formula; case; functional; remark; thermodynamic charge transition level ε(0/-1) referenced to the In0.5Ga0.5As valence band maximum [eV]
missing O atom with added H near the Al2O3-on-As-terminated-In0.5Ga0.5As(001) interface; 2.8 Å into the amorphous Al2O3 from interface 1, the upper As-terminated (001) face of In0.5Ga0.5As against Al2O3; HSE06 hybrid DFT; "one site in one model; a metastable level; includes a wider rearrangement of the stack; this method missed its lab check"; 0.09